crystal; system; functional; remark; result
a free-standing (-111) film of 6 cation layers cut from monoclinic (P21/c) Hf0.5Zr0.5O2; Hf and Zr in alternate planes, with 2 H2O taken up on each face, doped with 1 Ti for Hf per 44 Å² cell, dopants in the middle layers; r2SCAN on r2SCAN+rVV10 geometries; "not checked against measurements; sensitive to the arrangement of H; its sign can depend on which middle layer the dopants took"; change on doping in the vacuum-level step (face with the higher vacuum level before doping minus face with the lower vacuum level before doping) 0.11 eV
a free-standing (-111) film of 6 cation layers cut from monoclinic (P21/c) Hf0.5Zr0.5O2; Hf and Zr in alternate planes, with 2 H2O taken up on each face, doped with 2 Y for Hf and 1 O vacancy per 44 Å² cell, dopants in the middle layers; PBEsol on r2SCAN+rVV10 geometries; "not checked against measurements; sensitive to the arrangement of H; its sign can depend on which middle layer the dopants took"; change on doping in the vacuum-level step (face with the higher vacuum level before doping minus face with the lower vacuum level before doping) -0.18 eV
vacuum-separated Hf₀.₅Zr₀.₅O₂ (101) slab containing 6 cation planes and constructed from the tetragonal structure (space group P42/nmc); indexed on a 3.6 × 3.6 × 5.2 Å cell, Hf and Zr in alternate planes, with 2 H2O taken up on each face, doped with 2 N for O and 1 O vacancy per 45 Å² cell, dopants in the middle layers; LDA on r2SCAN+rVV10 geometries; "not checked against measurements; sensitive to the arrangement of H; its sign can depend on which middle layer the dopants took"; change on doping in the vacuum-level step (face with the higher vacuum level before doping minus face with the lower vacuum level before doping) -0.55 eV
vacuum-separated HfO₂ (101) slab containing 6 cation planes and constructed from the tetragonal structure (space group P42/nmc); indexed on a 3.6 × 3.6 × 5.2 Å cell, with 2 H2O taken up on each face, doped with 2 La for Hf and 1 O vacancy per 45 Å² cell, dopants in the second cation layer at the face with the lower vacuum level before doping; PBEsol on r2SCAN+rVV10 geometries; "not checked against measurements; sensitive to the arrangement of H"; change on doping in the vacuum-level step (face with the higher vacuum level before doping minus face with the lower vacuum level before doping) 0.19 eV
a free-standing (0001) film of 7 cation layers cut from wurtzite (P63mc) AlN; 2×2 cell, with 3 × (OH⁻ added on the positive face and H⁺ added on the negative face), doped with 1 In for Al per 33 Å² cell, dopants in the middle layers; LDA on r2SCAN+rVV10 geometries; "not checked against measurements; sensitive to the arrangement of H; its sign can depend on which middle layer the dopants took"; change on doping in the vacuum-level step (polarization's positive face minus polarization's negative face) -0.23 eV
a free-standing (101) film of 6 cation layers cut from tetragonal (P42/nmc) HfO2; indexed on a 3.6 × 3.6 × 5.2 Å cell, with 2 H2O taken up on each face, doped with 2 Gd for Hf and 1 O vacancy per 45 Å² cell, dopants in the second cation layer at the face with the lower vacuum level before doping; r2SCAN+rVV10; "not checked against measurements; sensitive to the arrangement of H"; change on doping in the vacuum-level step (face with the higher vacuum level before doping minus face with the lower vacuum level before doping) 1.24 eV
vacuum-separated HfO₂ (101) slab containing 6 cation planes and constructed from the tetragonal structure (space group P42/nmc); indexed on a 3.6 × 3.6 × 5.2 Å cell, with 2 H2O taken up on each face, doped with 2 Y for Hf and 1 O vacancy per 45 Å² cell, dopants in the outermost cation layer at the face with the lower vacuum level before doping; LDA on r2SCAN+rVV10 geometries; "not checked against measurements; includes the doped film's leaving its phase; sensitive to the arrangement of H"; change on doping in the vacuum-level step (face with the higher vacuum level before doping minus face with the lower vacuum level before doping) 2.90 eV
unsupported 6-cation-layer (010) slab cleaved from ferroelectric o-HfO₂ (Pca21); polar axis c, 2×1 cell, bare, doped with 2 N for O and 1 O vacancy per 53 Å² cell, dopants in the middle layers; r2SCAN+rVV10; "not checked against measurements; the doped film is only metastable; includes a rearrangement of a face; its sign can depend on which middle layer the dopants took"; change on doping in the vacuum-level step (face with the higher vacuum level before doping minus face with the lower vacuum level before doping) -0.02 eV
a free-standing (101) film of 6 cation layers cut from tetragonal (P42/nmc) Hf0.5Zr0.5O2; indexed on a 3.6 × 3.6 × 5.2 Å cell, Hf and Zr in alternate planes, with 2 H2O taken up on each face, doped with 1 Ge for Hf per 45 Å² cell, dopants in the outermost cation layer at the face with the higher vacuum level before doping; LDA on r2SCAN+rVV10 geometries; "not checked against measurements; sensitive to the arrangement of H"; change on doping in the vacuum-level step (face with the higher vacuum level before doping minus face with the lower vacuum level before doping) -0.16 eV